PBEsol gives Pd substituting for Pt in fluorite-type PtAl2 in Fm-3m (1 in 8) a density of states within about 0.4 eV of the Fermi level of 0.388 states/eV per atom. r2SCAN predicts that a neutral magnesium-on-aluminum antisite (Mg_Al) (8-fold site) in Sr-Mg-In-Al compound SrMgInAl2 in Imm2, #44 (25-atom supercell) has a mean outward shift of the defect site's first shell of neighbours of 0.026 Å and a largest shift of a host atom of 0.078 Å. HSE06 gives a zirconium substitutional on vanadium (Zr_V) in V-Cr compound V2Cr3 in I4/mmm, #139 (sublattice concentration 1/10) a density of states within about 0.4 eV of the Fermi level of 0.614 states/eV per atom. WC gives a neutral lithium interstitial (Li_i) in ordered BaZr0.5Ti0.5O3 in Fm-3m, #225 (40-atom cell, chemical potentials of the pure elements) (remark: doubtful: it includes the strain energy of another functional's geometry) a defect formation energy of 1.0 eV.